SnPbSi4Ge6 (Cm, no. 8)
functional: PET-OMat-S (machine-learned potential)
E_form: 0.1 eV atom⁻¹